DFT results

Task: estimate the DFT (r2SCAN) result for ErIrSi₃ in No. 107 (+0.8% uniaxial strain along [001]).
Answer: D(E) averaged from about 0.2 eV below to about 0.2 eV above EF 1.101 states/eV per atom, spin polarisation near the Fermi level -79.48 %, maximum atom-resolved spin moment 2.564 Bohr magnetons, E(ε) − E(0) 0.602 meV/atom and uniaxial tensile stress (negative in compression) 1.446 GPa

Q: What does DFT (r2SCAN) give for Ge₂Si₂C in No. 44?
A: The D(E) averaged from about 0.2 eV below to about 0.2 eV above EF is 0.070 states/eV per atom.

Task: estimate the DFT (r2SCAN) result for CaMgSb in No. 139 (-3% uniaxial strain along [001]).
Answer: D(E) averaged from about 0.2 eV below to about 0.2 eV above EF 0.210 states/eV per atom, E(ε) − E(0) 7.768 meV/atom and uniaxial tensile stress (negative in compression) -3.142 GPa

Q: What does DFT (PBEsol) give for Pb₃CdSe₄ in No. 123 (-3% uniaxial strain along [110])?
A: The D(E) averaged from about 0.2 eV below to about 0.2 eV above EF is 0.044 states/eV per atom, the E(ε) − E(0) is 11.31 meV/atom and the uniaxial tensile stress (negative in compression) is -4.599 GPa.

Q: What does OFR2 give for Mg₂LaRh in No. 63?
A: The D(E) averaged from about 0.2 eV below to about 0.2 eV above EF is 0.637 states/eV per atom.

Task: estimate the PBEsol+SOC result for YLuBi₂ in No. 123 (on the lattice of YUBi2).
Answer: D(E) averaged from about 0.2 eV below to about 0.2 eV above EF 0.164 states/eV per atom

Task: estimate the vdW-DF-C09 result for BaCu₂O₃ in No. 65 (-0.5% biaxial strain in the (001) plane).
Answer: D(E) averaged from about 0.2 eV below to about 0.2 eV above EF 0.296 states/eV per atom

Task: estimate the DFT (PBEsol) result for Ni2RuAl4 in R3m.
Answer: D(E) averaged from about 0.2 eV below to about 0.2 eV above EF 0.689 states/eV per atom

Task: estimate the DFT (r2SCAN) result for TiAl₂ in No. 59 (-1.5% biaxial strain in the (001) plane).
Answer: D(E) averaged from about 0.2 eV below to about 0.2 eV above EF 0.656 states/eV per atom, E(ε) − E(0) 4.968 meV/atom and average in-plane normal stress (+ tensile, − compressive) -3.107 GPa

Q: What does WC give for TiTa₃ in No. 225?
A: The D(E) averaged from about 0.2 eV below to about 0.2 eV above EF is 1.708 states/eV per atom and the mean magnitude of the group velocity on the Fermi surface is 4.275 10⁵ m/s.

Task: estimate the optB88-vdW result for Mg₅PdIn₂ in No. 139 (-0.5% biaxial strain in the (001) plane) (remark: doubtful).
Answer: D(E) averaged from about 0.2 eV below to about 0.2 eV above EF 0.326 states/eV per atom

Q: What does DFT-LDA give for Y4IrTe3 in Cmmm?
A: The D(E) averaged from about 0.2 eV below to about 0.2 eV above EF is 0.652 states/eV per atom.